Computed values

DFT (PBEsol) run on Al/Al(111), single adatom at an A-type step with alternating Al and Co edge atoms (remark: the adatom is metastable, as it's lower once it enters or rearranges the surface; the clean slab's structure differs between functionals; the added element's arrangement is assumed) finished: shortest distance to an Al atom at the bottom of the step = 2.60 Å, net Bader charge at the bottom of the step = 0.03 e, size of the Hirshfeld local spin moment at the step foot = 0.00 Bohr magnetons